According to TASK, Mo₂CoB₂ [Immm] (remark: not checked against measurements) has a specific Sharvin conductance, (111) plane of 0.730 ×10¹⁵ S/m² and an average Sharvin conductance per unit area over all plane orientations of 0.711 ×10¹⁵ S/m².
At the rev-vdW-DF2 level, Pt-doped Ir(100) (one substitutional dopant, site 1.8 Å below the surface) (remark: the real surface reconstructs, unlike this one) shows a signed vertical distance of Pt above the clean slab's top atoms of -1.85 Å, a distance of Pt from the ideal lattice position of 0.02 Å, a nearest Pt–Ir separation of 2.68 Å, a QTAIM charge of Pt of -0.08 e and a largest atomic displacement in the host lattice of 0.03 Å.
At the r²SCAN level, InP [F4̄3m] ([210] tensile deformation with full transverse and shear relaxation) shows a transverse strain ε_[001] under an applied tensile strain of 1% of -0.5 %, a transverse strain ε_[001] under an applied tensile strain of 2.5% of -1.2 %, a transverse strain ε_[001] under an applied tensile strain of 5% of -2.3 %, a transverse strain ε_[001] under an applied tensile strain of 7.5% of -3.6 %, a transverse strain ε_[001] under an applied tensile strain of 10% of -4.9 % and a transverse strain ε_[001] under an applied tensile strain of 12.5% of -6.4 %.
At the r²SCAN+rVV10//rev-vdW-DF2 level, the bond-breaking step that turns adsorbed Hf(NH)I₂ into adsorbed Hf(NH)I plus iodine adatom on Hf/N-terminated HfN(100) (remark: this method puts whole depositions too far uphill; the program warned about an electronic state) shows a reaction energy with each species adsorbed separately of -0.04 eV.
According to HSE06, the N_O defect in a-In-Ga-Zn-O with a cation ratio of In:Ga:Zn = 1:4:1 (at an O site with original bond lengths of 1.81 and 1.91 Å (Ga–O) and 2.12 Å (In–O)) (remark: a learned potential made the glass; not checked against measurements, and a related check on crystals missed; one site in one model) has a trap level E_t − E_v (+/-) of 1.70 eV.
According to r²SCAN+rVV10, the reaction GaMe3 → GaMe2* + Me* (dissociative adsorption) on bare Ru(0001) surface (periodic surface cell, 1.01 nm²) (remark: not checked against measurements) has an energy of the product at the best site found, relative to the separated reactants of -2.55 eV.
According to binary-encounter-Bethe (BEB) theory on Hartree-Fock orbitals with an ωB97M-V threshold, gaseous Si(NHtBu) (name: (tert-butylamido)silicon) (remark: not checked against measurements) has a Maxwellian-averaged ionization rate coefficient at an electron temperature of 2 eV of 1.5e-15 m³/s, a Maxwellian-averaged ionization rate coefficient at an electron temperature of 3 eV of 7e-15 m³/s, a Maxwellian-averaged ionization rate coefficient at an electron temperature of 5 eV of 3.1e-14 m³/s and a Maxwellian-averaged ionization rate coefficient at an electron temperature of 10 eV of 1.3e-13 m³/s.
According to ωB97X-D3(BJ), gaseous MnH(CO)4⁺ (quartet, cation of: tetracarbonylhydridomanganese) (remark: a ground state's spin is unsure) has a Hirshfeld charge of the manganese atom of 0.22 e, a Hirshfeld charge of the hydrogen atom of -0.04 e, a minimum Hirshfeld charge on a single CO ligand of 0.19 e, a most positive stockholder (Hirshfeld) charge on a single carbon monoxide ligand of 0.24 e, an integrated spin density on the Mn atom (Hirshfeld partitioning) of 2.89 and an integrated spin density on the H atom (Hirshfeld partitioning) of -0.06.
At the r²SCAN level, polar orthorhombic (Pca21) Hf0.5Zr0.5O2 with C on 3.12% of the cation sites (stress-free, one quasi-random Zr16Hf15CO64 cell) (remark: not checked against measurements) shows an isotropic aggregate bulk modulus, (K_V + K_R)/2 of 204 GPa and a polycrystalline shear modulus in the Hill approximation of 104 GPa.
At the PBEsol level, monoclinic (P21/c) ZrO2 with Y on 12.5% of the cation sites and compensating vacancies on 3.12% of the O sites, with the dopants clustered on neighbouring sites (unstrained Zr₂₈Y₄O₆₂ supercell) shows an ε_r^S (static, mean) of 19.7, an average high-frequency dielectric constant ε_∞ of 5.09, a lowest principal static κ at fixed strain of 17.0, a middle principal static relative permittivity at fixed strain of 20.1 and a greatest principal value of the static relative permittivity tensor at zero strain change of 22.1.
At the r²SCAN+rVV10 level, one NO molecule in amorphous organosilica (SiCOH) with a quarter of its siloxane linkages replaced by Si-CH₂-Si (represented by Si₃₂C₁₆O₄₈H₃₂) (most stable location in one simulation box, center-to-nearest-atom distance in undisturbed glass: 2.3 Å, shortest contact: N···H 2.57 Å) (remark: not checked against measurements; the glass is a bond-switching model; the search can miss sites where the gas takes an electron or reacts) shows an E(host + dissolved gas) − E(host) − E(free gas) of -0.32 eV and a ΔZPE of dissolution of 0.03 eV.
At the r²SCAN level, a carbon-on-nitrogen substitution adjacent to a boron vacancy defect in BN [F4̄3m] (global-minimum configuration found for each charge state) (remark: not checked against measurements) shows a trap level E_t − E_v (0/-) of 1.53 eV, a linear pressure coefficient of ε(0/-1) − E_VBM of 1 meV/GPa and a pressure coefficient of the depth of the (0/-1) charge transition level below the conduction band edge of 3 meV/GPa.
At the r²SCAN+rVV10 level, polar o-Hf₀.₅Zr₀.₅O₂ with 3.12% of the cations replaced by Ba and 1.56% of the O sites left vacant as compensation (mechanically free, single SQS configuration Zr₁₆Hf₁₅BaO₆₃, uniform polarization flip, spacer layers turn polar and polar layers turn into spacers) shows an average anion displacement during polarization switching, measured against the cations of 0.534 Å and an effective charge of an anion over its travel of -1.96 e.
According to r²SCAN, diffusion of the Sc vacancy along the coincidence interface of Al3Sc(111) with Ti(0001) (coincidence lattice with 1:4 surface cells, θ = 0°, ε(Ti) = -1.6%, -1.6%) (remark: this method missed its lab check; an idealized interface) has a segregation energy relative to the same defect in bulk Al₃Sc (negative = favourable) of -0.04 eV.
According to r²SCAN with semicore states, an O atom (bonded to 1 In, 1 Ga and 1 Zn at 1.88 to 2.04 Å) in a-In–Ga–Zn–O with cation ratio In:Ga:Zn = 2:2:1 (pristine, quenched model 6) (remark: such values missed their lab check; a learned potential made the glass) has a NQCC C_Q for ¹⁷O of 5.15 MHz.
According to ωB97M-V//ωB97X-D3(BJ), the gas-phase dissociative electron attachment e⁻ + ZnH(OSiMe3) → ZnH⁻ + OSiMe3 (remark: not checked against measurements) has a 0 K thermochemical threshold energy of 3.75 eV.